Sr3ZrHfTiO9 (space group Amm2, orthorhombic) | r2SCAN | average bond length from Hf to its 6 closest atoms: 2.052 Å
Hf3CN2 (space group P21/m, monoclinic) | r2SCAN | average bond length from Hf to its 6 closest atoms: 2.278 Å
W2HfTiO8 (space group Cmm2) | PBE | average bond length from Hf to its 6 closest atoms: 2.138 Å
WHf3S5Se3 (space group Pm, monoclinic) | PBE+D3(BJ) | average bond length from Hf to its 6 closest atoms: 2.590 Å
HfTiGe2O8 (space group P-1, triclinic) | PBEsol | average bond length from Hf to its 6 closest atoms: 2.056 Å
HfSnGeSiO8 (space group P-1, triclinic) | LDA | average bond length from Hf to its 6 closest atoms: 2.041 Å